## Pt3SnS8, neutral Pt-on-S antisite defect (Pt_S) (site 1 of 4) in a sheet, relative to the pure elements, supercell of 36 atoms
DFT-HSE06 results
formation energy: 1.83 eV

## Sn2TiPb3O9 [P3m1], neutral Sn vacancy defect (Vac_Sn) (site 1 of 2), relative to the pure elements, supercell of 30 atoms
MS1 results
remark: doubtful: it includes the strain energy of another functional's geometry
formation energy: 9.35 eV

## Ga6Ag5Mg [C2/m], neutral Mg-on-Ga antisite defect (Mg_Ga) (site 2 of 2), relative to the pure elements, supercell of 36 atoms
r2SCAN+SOC results
remark: doubtful: it includes the strain energy of another functional's geometry
formation energy: -0.40 eV

## PtSn3S4Se4 [P1], neutral Se-on-Sn antisite defect (Se_Sn) (site 2 of 3), relative to the pure elements, supercell of 24 atoms
PET-OMAD-S+D3(BJ) (machine-learned potential) results
formation energy: 1.69 eV

## InAg3La3 [P-1], neutral La self-interstitial (La_i), relative to the pure elements, supercell of 28 atoms
SevenNet-l3i5 (machine-learned potential) results
formation energy: 1.13 eV

## double perovskite WMnCa2O6, neutral O self-interstitial (O_i), relative to the pure elements, supercell of 40 atoms
BEEF-vdW results
remark: not the ground state; doubtful: it includes the strain energy of another functional's geometry
formation energy: 0.33 eV

## YW4O12 [I4/mmm], neutral H interstitial, 34-atom cell, from the pure elements
DFT-PBEsol results
remark: doubtful: a missing or small moment may come from starting with too little spin, or none
formation energy: 3.10 eV

## B5PAs2Sb2 [Imm2], neutral O at an interstitial site (O_i), relative to the pure elements, supercell of 50 atoms
DFT-HSE06 results
remark: doubtful: it includes the strain energy of another functional's geometry
formation energy: -1.68 eV

## Si7Ge4Sn3 [Cm], neutral Sn vacancy defect (Vac_Sn) (next to 3 Si and 1 Sn), relative to the pure elements, supercell of 42 atoms
DFT-HSE06 results
remark: doubtful: it includes the strain energy of another functional's geometry
formation energy: 3.22 eV

## Zn3Zr2Sc [P4/mmm], neutral Zr vacancy defect (Vac_Zr), relative to the pure elements, supercell of 24 atoms
vdW-DF-cx results
remark: doubtful: it includes the strain energy of another functional's geometry
formation energy: 2.40 eV

## Pb6MgS7 [P-1], neutral Pb vacancy defect (Vac_Pb) (site 2 of 3), relative to the pure elements, supercell of 28 atoms
OFR2 results
remark: doubtful: it includes the strain energy of another functional's geometry
formation energy: 2.55 eV

## SnGa4In3Ba2 [P-4m2], neutral Ga vacancy defect (Vac_Ga) (site 3 of 3), relative to the pure elements, supercell of 30 atoms
SG4 results
remark: doubtful: it includes the strain energy of another functional's geometry
formation energy: 0.77 eV